C6N2Sn2Ti7V2 (space group P-3m1) / r2SCAN / calculated band gap 0.00 eV
AlCuSe4Si (space group I-4) / r2SCAN+rVV10 / calculated band gap 2.33 eV